compound & system & theory & remark & result \\
\hline
substitutional Mg on the Si site at the Si-terminated CoSi$_2$(111)/Ta-terminated WC-type TaN(0001) coincidence interface & one solute atom per 0.86 nm², matched at 7:12 surface cells, rotated by 10.9°, TaN strained by -2.2% and -2.2% & GGA-PBEsol & the same calculation in r2SCAN missed its lab check; an idealized interface, with no sites tried inside the TaN; the conductor would break within itself first & Rice-Wang change in work of separation per solute atom, solute on the CoSi$_2$ fracture surface (negative if embrittling) -0.20 eV \\
Ti at the coincidence interface of Ru(0001) with β-Si$_3$N$_4$(0001) & one solute atom per 1.58 nm², matched at 25:3 surface cells, rotated by 30°, Si3N4 strained by 2.6% and 2.6% & GGA-PBEsol & the same calculation in r2SCAN missed its lab check; an idealized interface, with no sites tried inside the Si3N4; the fracture surfaces are metastable; includes a transfer of charge that parted faces wouldn't have & Rice-Wang change in work of separation per solute atom, solute on the Si$_3$N$_4$ fracture surface (negative if embrittling) 1.18 eV \\
Ta-segregated Ru(0001)/TaN(0001) coincidence interface, with TaN in the WC prototype and N-terminated & one solute atom per 1.01 nm², matched at 16:13 surface cells, rotated by 13.9°, TaN strained by 2.2% and 2.2% & RPBE & the same calculation in r2SCAN missed its lab check; an idealized interface, with no sites tried inside the TaN; the fracture surfaces are metastable & change in ideal work of separation per segregant atom, Rice-Wang thermodynamic model, segregant on the Ru fracture surface (negative if embrittling) 1.20 eV \\
Ru in place of Mo at the CSL interface of tetragonal MoSi$_2$(110) with β-Si$_3$N$_4$(0001) & one solute atom per 0.53 nm², matched at 3:1 surface cells, rotated by 29.9°, Si3N4 strained by 3.1% and 2.8% & GGA-PBEsol & the same calculation in r2SCAN missed its lab check; an idealized interface, with no sites tried inside the Si3N4; the fracture surfaces are metastable; includes a transfer of charge that parted faces wouldn't have & Rice-Wang change in work of separation per solute atom, solute on the Si$_3$N$_4$ fracture surface (negative if embrittling) 5.44 eV \\
Si-site Zn at the (011) twin boundary in NiSi (MnP structure type) & one solute atom per 0.66 nm² & RPBE & not checked against measurements & change in ideal work of separation per segregant atom, Rice-Wang thermodynamic model, segregant at its most favourable site on either fracture surface (negative if embrittling) -0.49 eV \\
Cr impurity at the (10$\bar{1}$1) symmetric tilt boundary with [1$\bar{2}$10] tilt axis in hexagonal close-packed Ru & one solute atom per 0.66 nm² & GGA-PBEsol & only its sign in r2SCAN was checked against measurements & change in ideal work of separation per segregant atom, Rice-Wang thermodynamic model, segregant at its most favourable site on either fracture surface (negative if embrittling) 0.51 eV \\
Sc at the Σ17 (530)[001] STGB in bcc Mo & one solute atom per 0.87 nm² & r²SCAN & only its sign was checked against measurements & change in Griffith work of interfacial separation per solute atom (Rice-Wang, negative if embrittling), solute kept at the site where cleavage finds it -0.48 eV; change in work of separation per area, solute retained at the site exposed by cleavage -0.09 J m-2 \\
In at the coincidence interface of Mo(110) with Si-terminated 3C-SiC(111) & one solute atom per 0.84 nm², matched at 6:5 surface cells, rotated by 19.5°, SiC strained by 2.3% and 0.2% & GGA-PBEsol & the same calculation in r2SCAN missed its lab check; an idealized interface, with no sites tried inside the SiC & change in ideal work of separation per segregant atom, Rice-Wang thermodynamic model, segregant on the Mo fracture surface (negative if embrittling) -2.27 eV \\
Al solute at the Σ5(310)[001] STGB in bcc W & one solute atom per 0.79 nm² & RPBE & only its sign in r2SCAN was checked against measurements & change in ideal work of separation per segregant atom, Rice-Wang thermodynamic model, segregant at its most favourable site on either fracture surface (negative if embrittling) -1.48 eV \\
Cu in place of Al at the Al$_3$Sc(111)/SiC(111) (3C polytype, Si-terminated) coincidence interface & one solute atom per 1.16 nm², matched at 4:13 surface cells, rotated by 13.9°, SiC strained by 4.1% and 4.1% & r²SCAN & this method missed its lab check; an idealized interface, with no sites tried inside the SiC; the conductor would break within itself first; includes a transfer of charge that parted faces wouldn't have & Rice-Wang change in work of separation per solute atom, solute on the SiC fracture surface (negative if embrittling) 1.68 eV; segregation-induced change in W$_{sep}$ per unit area (solute staying on the SiC fracture surface) 0.23 J m-2 \\
interstitial oxygen at the (114)/[1$\bar{1}$0] symmetric tilt boundary in WSi$_2$ (C11b structure) & one solute atom per 0.82 nm² & RPBE & not checked against measurements & change in ideal work of separation per segregant atom, Rice-Wang thermodynamic model, segregant at its most favourable site on either fracture surface (negative if embrittling) -2.52 eV \\
interfacial boron interstitial in coincidence-matched C54-TiSi$_2$(001)/TiN(111) with the TiN slab terminated by N & one solute atom per 1.38 nm², matched at 7:19 surface cells, rotated by 4.2°, TiN strained by -3.1% and -3.6%, with a the shortest axis and c the longest & RPBE & the same calculation in r2SCAN missed its lab check; an idealized interface, with no sites tried inside the TiN; may depend strongly on the coverage; the host has moments that may be an artifact; the conductor would break within itself first; the fracture surfaces are metastable & Rice-Wang change in work of separation per solute atom, solute on the TiN fracture surface (negative if embrittling) -2.40 eV \\
Cu substituting for Al at the coincidence interface of IrAl(110) with O-terminated α-quartz SiO2(0001) & one solute atom per 1.27 nm², matched at 10:6 surface cells, rotated by 0°, SiO2 strained by 1.4% and -0.6% & GGA-PBEsol & the same calculation in r2SCAN missed its lab check; an idealized interface, with no sites tried inside the SiO2; the partner has distorted; the conductor would break within itself first; the fracture surfaces are metastable; the bare oxygen-rich face may have a lower form & Rice-Wang change in work of separation per solute atom, solute on the IrAl fracture surface (negative if embrittling) -0.97 eV \\
Ge at the Σ3 (112)[1-10] symmetric tilt grain boundary in fcc Rh & one solute atom per 0.71 nm² & RPBE & only its sign in r2SCAN was checked against measurements & change in ideal work of separation per segregant atom, Rice-Wang thermodynamic model, segregant at its most favourable site on either fracture surface (negative if embrittling) -0.90 eV \\
Mo segregant at the N-terminated Rh(111)/TiN(111) coincidence interface & one solute atom per 1.00 nm², matched at 16:13 surface cells, rotated by 13.9°, TiN strained by -0.4% and -0.4% & r²SCAN & this method missed its lab check; an idealized interface, with no sites tried inside the TiN; the host has moments that may be an artifact & Rice-Wang change in work of separation per solute atom, solute on the TiN fracture surface (negative if embrittling) 0.84 eV; segregation-induced change in W$_{sep}$ per unit area (solute staying on the TiN fracture surface) 0.13 J m-2 \\
Ru at the coincidence interface of W(001) with TiN(001) & one solute atom per 0.80 nm², matched at 8:9 surface cells, rotated by 45°, TiN strained by -0.2% and -0.2% & RPBE & the same calculation in r2SCAN missed its lab check; an idealized interface, with no sites tried inside the TiN & change in ideal work of separation per segregant atom, Rice-Wang thermodynamic model, segregant on the W fracture surface (negative if embrittling) -0.15 eV \\
Ti substituting for Al at the coincidence interface of Al-terminated θ-CuAl2(001) with two sheets of graphene & one solute atom per 1.08 nm², matched at 3:20 surface cells, rotated by 15°, graphene strained by 3.5% and -0.4% & RPBE+D4 & the same calculation in r2SCAN missed its lab check; an idealized interface, with no sites tried inside the graphene; its dispersion energy is unsure; its electronic state is unsure & Rice-Wang change in work of separation per solute atom, solute on the CuAl$_2$ fracture surface (negative if embrittling) 0.00 eV \\
Na at the coincidence interface of Cu(111) with Ru(0001) & one solute atom per 0.72 nm², matched at 13:12 surface cells, rotated by 16.1°, Ru strained by -2.7% and -2.7% & r²SCAN & this method missed its lab check; an idealized interface, with no sites tried inside the Ru; the conductor would break within itself first & change in ideal work of separation per segregant atom, Rice-Wang thermodynamic model, segregant on the Cu fracture surface (negative if embrittling) -2.35 eV; Δ(2γ_int), solute on the Cu fracture surface -0.52 J m-2 \\
W at the coincidence-site interface formed by joining Cu(111) to Ti(0001) & one solute atom per 0.66 nm², matched at 4:3 surface cells, rotated by 30°, Ti strained by -0.6% and -0.6% & r²SCAN & this method missed its lab check; an idealized interface, with no sites tried inside the Ti; the conductor would break within itself first & change in ideal work of separation per segregant atom, Rice-Wang thermodynamic model, segregant on the Cu fracture surface (negative if embrittling) 0.89 eV; Δ(2γ_int), solute on the Cu fracture surface 0.21 J m-2 \\
copper at the coincidence interface joining Rh(111) to a graphene bilayer & one solute atom per 0.81 nm², matched at 13:16 surface cells, rotated by 13.9°, graphene strained by -1.6% and -1.6% & r²SCAN+rVV10 & the same calculation in r2SCAN missed its lab check; an idealized interface, with no sites tried inside the graphene; the host has moments that may be an artifact & change in ideal work of separation per segregant atom, Rice-Wang thermodynamic model, segregant on the Rh fracture surface (negative if embrittling) 0.00 eV; Δ(2γ_int), solute on the Rh fracture surface 0.00 J m-2 \\
Co at the coincidence boundary between Cu (111) and hexagonal wurtzite AlN (0001) terminated by Al & one solute atom per 0.72 nm², matched at 13:9 surface cells, rotated by 13.9°, AlN strained by -2.2% and -2.2% & GGA-PBEsol & the same calculation in r2SCAN missed its lab check; an idealized interface, with no sites tried inside the AlN; the host has moments that may be an artifact; the conductor would break within itself first & change in ideal work of separation per segregant atom, Rice-Wang thermodynamic model, segregant on the Cu fracture surface (negative if embrittling) 0.13 eV \\
interstitial O at the coincidence interface of Al-terminated θ-CuAl2(001) with O-terminated α-quartz SiO2(0001) & one solute atom per 1.08 nm², matched at 3:5 surface cells, rotated by 15°, SiO2 strained by 3.5% and -0.4% & RPBE & the same calculation in r2SCAN missed its lab check; an idealized interface, with no sites tried inside the SiO2; the partner has distorted; the conductor would break within itself first; the fracture surfaces are metastable; the bare oxygen-rich face may have a lower form & Rice-Wang change in work of separation per solute atom, solute on the CuAl$_2$ fracture surface (negative if embrittling) 0.18 eV \\
Zr dopant at the fcc-Cu Σ7(111) twist GB & one solute atom per 1.16 nm² & RPBE & only its sign in r2SCAN was checked against measurements & change in ideal work of separation per segregant atom, Rice-Wang thermodynamic model, segregant at its most favourable site on either fracture surface (negative if embrittling) 0.46 eV \\
Cl substituting for Ni at the coincidence interface of Si-terminated NiSi$_2$(111) with Si-terminated 3C-SiC(111) & one solute atom per 1.13 nm², matched at 9:13 surface cells, rotated by 13.9°, SiC strained by 2.9% and 2.9% & r²SCAN & this method missed its lab check; an idealized interface, with no sites tried inside the SiC; the conductor would break within itself first & Rice-Wang change in work of separation per solute atom, solute on the NiSi$_2$ fracture surface (negative if embrittling) -2.87 eV; segregation-induced change in W$_{sep}$ per unit area (solute staying on the NiSi$_2$ fracture surface) -0.41 J m-2 \\
S on the Al site at the CSL interface between Al-terminated θ-CuAl$_2$(001) and TiN(001) & one solute atom per 0.72 nm², matched at 1:4 surface cells, rotated by 0°, TiN strained by 0.3% and 0.3% & r²SCAN & this method missed its lab check; an idealized interface, with no sites tried inside the TiN & Rice-Wang change in work of separation per solute atom, solute on the TiN fracture surface (negative if embrittling) -0.27 eV; segregation-induced change in W$_{sep}$ per unit area (solute staying on the TiN fracture surface) -0.06 J m-2 \\
Mn on an Al site at the Σ7 (321)[$\bar{1}$11] symmetric tilt grain boundary of CsCl-structured RuAl & one solute atom per 1.00 nm² & GGA-PBEsol & not checked against measurements & change in ideal work of separation per segregant atom, Rice-Wang thermodynamic model, segregant at its most favourable site on either fracture surface (negative if embrittling) 0.43 eV \\
Ag at the coincidence interface of Cu(111) with two sheets of 2H-MoS2 & one solute atom per 1.04 nm², matched at 19:12 surface cells, rotated by 6.6°, MoS2 strained by -0.2% and -0.2% & RPBE+D4 & the same calculation in r2SCAN missed its lab check; an idealized interface, with no sites tried inside the MoS2 & change in ideal work of separation per segregant atom, Rice-Wang thermodynamic model, segregant on the Cu fracture surface (negative if embrittling) -0.34 eV \\
ruthenium at the coincidence-lattice interface of molybdenum (110) with the (0001) face of β-phase Si$_3$N$_4$ & one solute atom per 1.05 nm², matched at 15:2 surface cells, rotated by 19.5°, Si3N4 strained by 3.6% and 1.5% & RPBE & the same calculation in r2SCAN missed its lab check; an idealized interface, with no sites tried inside the Si3N4; the fracture surfaces are metastable; the parted face has a broken bond, near which the guest sits; includes a transfer of charge that parted faces wouldn't have & Rice-Wang change in work of separation per solute atom, solute on the Si$_3$N$_4$ fracture surface (negative if embrittling) 1.17 eV \\
B substituting for Si at the tetragonal WSi$_2$(110)/N-terminated TiN(111) coincidence interface & one solute atom per 0.71 nm², matched at 4:9 surface cells, rotated by 0.2°, TiN strained by 1.2% and 0.4% & GGA-PBEsol & the same calculation in r2SCAN missed its lab check; an idealized interface, with no sites tried inside the TiN; the fracture surfaces are metastable & Rice-Wang change in work of separation per solute atom, solute on the TiN fracture surface (negative if embrittling) -1.04 eV \\
interstitial nitrogen (N) at the metastable coincident interface between Ta-terminated WC-type TaN(0001) and Al-terminated θ-CuAl$_2$(001) & one solute atom per 1.08 nm², matched at 3:15 surface cells, rotated by 15°, TaN strained by 0.1% and -3.7% & RPBE & the same calculation in r2SCAN missed its lab check; an idealized interface, with no sites tried inside the TaN; the clean interface may be only metastable; it's nearly two separate defects in one place; may depend strongly on the coverage; the conductor would break within itself first; the fracture surfaces are metastable & Rice-Wang change in work of separation per solute atom, solute on the CuAl$_2$ fracture surface (negative if embrittling) 0.46 eV \\
Mo_Al substitution at the CSL Σ3 (112)[1$\bar{1}$0] symmetric tilt boundary in Al$_3$Sc with the L1_2 structure & one solute atom per 1.64 nm² & GGA-PBEsol & not checked against measurements; the cut leaves faces that lie above the crystal's plain ones & change in ideal work of separation per segregant atom, Rice-Wang thermodynamic model, segregant at its most favourable site on either fracture surface (negative if embrittling) 0.46 eV \\
W substituting for Ni at the Σ5 (310)[001] symmetric tilt grain boundary in fluorite NiSi$_2$ & one solute atom per 0.92 nm² & r²SCAN & not checked against measurements; may depend strongly on the coverage; the fracture surfaces are metastable; the cut leaves faces that lie above the crystal's plain ones & change in ideal work of separation per segregant atom, Rice-Wang thermodynamic model, segregant at its most favourable site on either fracture surface (negative if embrittling) -0.04 eV; change in the Griffith work of interfacial separation due to the solute (most stable site on either fracture surface) -0.01 J m-2; free-surface segregation energy ΔE$_{seg}$^FS in NiSi$_2$, relative to the solute on a substitutional bulk site, for the most stable site on either fracture surface (negative = segregation favored) -0.86 eV \\